Calculated properties

Crystal & Symmetry & Theory & Remark & Mixing energy relative to Ti$_6$NbBi and Zr$_6$NbBi in the Amm2 structure [meV atom⁻¹] \\
\hline
ZrTi$_5$NbBi & Amm2, orthorhombic & PET-OMat-S (machine-learned potential) & doubtful: the cell and its end members may not have kept one structure & -0.872 \\